Crystal; Case; Theory; Remark; Initial-state O 1s binding energy relative to the average for oxygen in the defect-free film [eV]; O 1s BE shift (initial state only, same atom, defective minus pristine) [eV]
amorphous InGaZnO4 of low density (5.24 g/cm³); "O atom (bonded to 2 In and 2 Zn; 3.37 Å from the defect) at an O vacancy holding two H (charge +2; as one H on metal and a hydroxyl; the missing O was bonded to 1 In, 1 Ga and 1 Zn; nearest metals Ga at 1.6 Å, Zn at 2.0 Å, Zn at 3.0 Å, In at 3.0 Å and In at 3.6 Å)"; r2SCAN; "not checked against measurements; a learned potential made the glass; without the cell's charged background, about 0.2 eV higher per unit of positive charge; with the core hole its sign may differ"; -0.28; 0.04